First-principles data

Task: estimate the r2SCAN result for intermetallic La4Pt3 [R-3c].
Answer: L* value 80, a* (CIELAB colour) -5, b* 37 and C* 38

Q: What does r2SCAN give for intermetallic TiCrCo [Imma]?
A: The L* value is 82, the a* (CIELAB colour) is 1, the b* is 1 and the C* is 1.

Q: What does r2SCAN give for intermetallic BaCuAgSn2 [I-4m2]?
A: The L* value is 73, the a* (CIELAB colour) is -1, the b* is -3 and the C* is 4.

Q: What does r2SCAN give for CrIr2Pd [R-3m]?
A: The L* value is 86, the a* (CIELAB colour) is 1, the b* is 2 and the C* is 2.